HSE06 on r2SCAN+rVV10 geometries predicts that polar orthorhombic (Pca21) Hf0.5Zr0.5O2 with Tm on 6.25% of the cation sites and compensating vacancies on 1.56% of the O sites (stress-free, one quasi-random Hf15Zr15Tm2O63 cell, uniform polarization reversal with the polar and spacer layers swapping roles) (remark: not checked against measurements; the band's highest image may be no saddle) has a polarisation switching barrier of 47.2 meV per formula unit. DFT (PBEsol) predicts that Re on C's site in 3C-SiC (F-43m) (charge +1, 2 unpaired electrons, Re relaxed off the site) (remark: from a small supercell, whose images affect the defect strongly) has a Re self-force constant along the softest principal axis of 14.0 eV/Å², a Re self-force constant in the principal direction of intermediate stiffness of 34.6 eV/Å² and an on-site force constant of Re along the stiffest direction of 34.6 eV/Å². DFT (PBEsol) gives the band of the symmetric Hf-N stretch of N bonded to two C and Hf (mixed with the rock of CH3 bonded to N; symmetric N-C stretch of CH3 bonded to N; one mode per cell) at the reacting site after the step Zn-O-H* + Hf(NMe2)4 → Zn-O-Hf(NMe2)3* + HNMe2 (earlier: ZnMe2 binds at O-H and loses Me as CH4, then H2O replaces the grafted group's Me with OH, releasing CH4) on SiO$_2$(101) (α-cristobalite, 4.9 single silanols/nm²) (1.6 nm² supercell) (remark: the product may have lower forms) a mean bond length ⟨r⟩ of the stretching bonds of 2.035 angstrom. r2SCAN on an unrelaxed geometry taken from a crystal predicts that gaseous Os3(CO)10H2 (from the crystal with space group P-1, 2 formula units per primitive cell) has an energy of S = 1 above S = 0 of 199 kJ mol⁻¹ and an energy of S = 3 above S = 0 of 1000 kJ mol⁻¹. rev-vdW-DF2 predicts that the band of the up-and-down vibration of H bonded to three Ru (one mode per cell) at the reacting site after the step RuCp2 → C10H9Ru* + H* (RuCp2 dissociates at a C-H bond of a ring) on bare Ru(0001) (1.0 nm² cell) (remark: not checked against measurements; the product may have lower forms) has an absolute IR intensity A per cell (E-field perpendicular to the surface) of 0.0 km/mol. DFT (r2SCAN) gives vacancy-assisted K migration in HfN (Fm$\bar{3}$m, cubic) (occupying the Hf lattice site, associated with a missing Hf atom) a Bader charge on K at the saddle point of 0.56 e, a local magnetic moment on K in the transition state of 0 μ_B, a transition-state relaxation volume of 10.0 Å3, a shortest K–N separation in the transition-state geometry of 2.34 angstrom and a shortest K–Hf separation in the transition-state geometry of 2.47 angstrom. DD-RSH-CAM predicts that a Ti$_{\mathrm{Mg}}$ center in ordered Mg$_{0.25}$Zn$_{0.75}$Se (P$\bar{4}$3m, cubic) (chemically ordered alloy) (remark: this method missed its lab check) has a maximum stable charge state, q$_{max}$ of 2 e and a lowest stable charge state q of 0.00 e. PBEsol ΔSCF on r2SCAN+rVV10 geometries gives a Cl atom (bonded to 3 Ta of the surface) of reacted SiMe3Cl (split into C2H6Si (on Ta), CH3 (on Ta) and Cl (on Ta)) on bare θ-TaN(0001), ending in Ta (adsorbed at a surface density of 1.12 × 10¹⁴ per cm²) (remark: its lab check passed, but had no case like this; the surface is metastable, as it has a lower form; other products may be lower) a Cl 2p3/2 core-level binding energy (CLBE, Fermi-level reference, aligned to one measured peak) of 199.83 eV. DD-r2SCAN predicts that a nearest-neighbor F$_{\mathrm{N}}$–Mn$_{\mathrm{Ga}}$ pair in alpha-GaN (M$_{tot}$ = 4 μ_B at q = 0, M$_{tot}$ = 5 μ_B at q = -1) (remark: one charge is never the lowest (negative U); may be a broken-symmetry spin state; it has rearranged away from the named sites) has a mass-weighted displacement ΔQ between charge states 0 and -1 of 5.21 amu^½ Å and a peak atomic displacement for the 0/-1 charge-state pair of 0.56 angstrom. binary-encounter-Bethe (BEB) theory on G0W0 levels//ωB97X-D3(BJ) gives gaseous SnMe3(SiMe3) (name: trimethyl(trimethylsilyl)tin) (remark: not checked against measurements) a total electron-impact ionization cross section at 10 eV of 0.345 Å², a total electron-impact ionization cross section at 12 eV of 1.66 Å², a total electron-impact ionization cross section at 15 eV of 4.71 Å², a total electron-impact ionization cross section at 20 eV of 11.6 Å², a total electron-impact ionization cross section at 30 eV of 20.8 Å² and a total electron-impact ionization cross section at 50 eV of 27.2 Å². r2SCAN+rVV10 gives the band of the symmetric N-H stretch of weakly hydrogen-bonded NH2 bonded to Si (5 modes per cell) at the reacting site before the step N-MoF5* + N2H4 → N-MoF4(NHNH2)* + HF (earlier: MoF6 binds at N-H and loses F as HF; one surface proton had also moved) on β-phase Si$_3$N$_4$ (0001) surface with areal densities of 6.0 NH$_2$/nm² and 6.0 NH/nm² (1.5 nm² supercell) (remark: such values missed their lab check in r2SCAN+rVV10; rough for a hydrogen-bonded group) an anharmonic wavenumber estimated from a Morse potential of 3357 cm-1. HSE06 ΔSCF on r2SCAN+rVV10 geometries predicts that an F atom (bonded to C; one of 6 alike) of intact adsorbed hexafluoroacetylacetone (enol) on (0001) face of hexagonal-phase La$_2$O$_3$ after hydroxylation, with OH at an areal density of 10.0 nm⁻² (adsorbed at a surface density of 0.83 × 10¹⁴ per cm²) (remark: its lab check passed, but had no case like this; one of several forms of this termination; the surface is metastable, as it has a lower form; a bond of the surface opens; a little less sure, as it converged slowly) has an E$_B$(F 1s) (adsorbate-free surface E$_{vac}$ = 0, calibrated to one experimental line) of 692.07 eV. r2SCAN+rVV10 predicts that the reaction P (adatom) + As (top layer) → P (top layer) + As (adatom) (incorporation of an adatom) on bare InAs(110) surface (surface cell area 1.57 nm²) (remark: not checked against measurements) has an incorporation energy (negative if favorable) of -0.03 eV. DFT (r2SCAN) predicts that O on Si's site at the perfect 60° dislocation in Si (Fd-3m) (Burgers vector 1/2⟨110⟩, line along ⟨110⟩, glide plane (111), core structure: glide set, with a 5/7 ring and its core atoms paired along the line, one defect per 15.4 Å of line) (remark: not checked against measurements) has a charge transition level ε(0/-1) in the bulk, relative to the VBM of 0.55 eV. rev-vdW-DF2 predicts that an ordered monolayer of the phosphonic acid C11H26NO3P (R-PO(OH)2 → RPO3H* + H*, R = 11-aminoundecyl, H* on a surface anion) on bare monoclinic ZrO2(-111) (2.25 molecules per nm², 1 per cell) (remark: this kind of calculation missed its lab check; protons moved, so the layer isn't quite the equation's product) has a monolayer thickness d between the uppermost atoms of the uncoated substrate and of the molecules, neglecting H of 8.6 angstrom. DFT (r2SCAN) gives Si at the Σ11 (332)[1-10] symmetric tilt grain boundary in fcc Al (one solute atom per 1.12 nm²) (remark: this method missed its lab check) a segregation energy at the preferred site with respect to the substitutional position in bulk Al (negative = exothermic) of -0.32 eV.